Q: What does DD-PBE0 on HSE06 geometries give for the Ga<sub>Si</sub>–S<sub>O</sub> complex in α-quartz SiO<sub>2</sub> [P3<sub>2</sub>21] (charge +2, spin 1/2, about C1 symmetry, nucleus: S with 1 O at 1.58 Å and 1 Si at 2.35 Å, part of the defect and with the most spin) (remark: the isotropic part lacks core polarization)?
A: The isotropic ³³S hyperfine constant is 50.4 MHz and the b(³³S) [A∥ = a + 2b] is 83.2 MHz.

Q: What does HSE give for the F<sub>O</sub>–Ti<sub>Hf</sub> complex in monoclinic HfO<sub>2</sub> (charge 0, spin 1/2, on the O site with 3 Hf at a mean 2.08 Å, about C1 symmetry, nucleus: Ti with 6 O at 2.00 to 2.32 Å and 1 F at 2.21 Å, part of the defect and with the most spin) (remark: transition-metal guests' couplings missed their lab check; the orbital term is left out, and may be large)?
A: The ⁴⁷Ti anisotropic hyperfine coupling b (A∥ = a + 2b) is 18.2 MHz.

Q: What does rev-vdW-DF2 give for the reaction CH3OH* → CH2OH* + H* on Ru(10-15) precovered with 1.2 dmbd per nm² (1.69 nm² cell, dmbd: 2,3-dimethylbutadiene) (remark: this method missed its lab check on clean surfaces' barriers; any barrier to entering the layer is left out)?
A: The TS energy vs. gas-phase reactant is -0.59 eV.

Task: estimate the RPBE//r2SCAN+rVV10 result for the ligand transfer F* + SiHCl(CH3)2 → H* + SiFCl(CH3)2, which hands H to a top Al atom (originally bonded to 2 O and 2 F) on α-Al<sub>2</sub>O<sub>3</sub>(0001) slab with a fluorinated surface holding 10.2 F per nm² (1.37 nm^2 surface supercell) (remark: not checked against measurements; the starting site has a lower form).
Answer: E<sub>ads</sub> of the reactant prior to reaction (more negative = stronger binding) 0.22 eV, overall reaction energy, separated reactants to separated products 0.27 eV, energy of the adsorbed product state with respect to the separated reactants 0.54 eV and E<sub>des</sub>(product) -0.27 eV